Computed values

According to HSE06, Rb2BrCl5 (space group Pmn21) has a calculated band gap of 3.79 eV.
At the r2SCAN+rVV10 level, trigonal KAl<sub>3</sub>SnP<sub>4</sub> (space group P3m1) shows a bulk elastic modulus of 58 GPa.
At the r2SCAN+rVV10 level, cubic ordered ZnTe<sub>0.25</sub>Se<sub>0.75</sub> (space group P-43m) shows a theoretical density of 5.46 g/cm^3, an energy relative to the most stable decomposition products of 20 meV atom⁻¹ and a cohesive energy E<sub>c</sub> of 2.90 eV atom⁻¹.
According to r²SCAN, rhombohedral LiAsTe<sub>2</sub> (space group R-3) has a magnetic moment per atom of 0.00 Bohr magnetons per atom.